First-principles data

r2SCAN run on Ni3InTe2 (I4/mmm) finished: mean interband ε2 from 800 to 2500 nm = 27
r2SCAN run on Ba5AgAu (P2_1/m) finished: nearest neighbours (Ba–Au) = 3.26 Å, nearest neighbours (Ba–Ag) = 3.44 Å
r2SCAN run on La2FeAl3 (P6_3/mmc) finished: mean Bader charge (La) = 1.09 e, mean Bader charge (Fe) = -0.85 e, mean Bader charge (Al) = -0.44 e
r2SCAN run on BaMg2Ag4Zn (R-3m) finished: shear modulus = 11.6 GPa, Young's modulus = 32.2 GPa, Poisson ratio = 0.39, density = 6.25 g/cm³, hydrostatic bulk modulus = 47.0 GPa, universal anisotropy index = 8.1